DFT results

Formula; Space group; Method; ρ [g/cc]; Energy relative to competing phases [meV atom⁻¹]
Y7MgNb8O32; P1; r²SCANh; 5.43; 46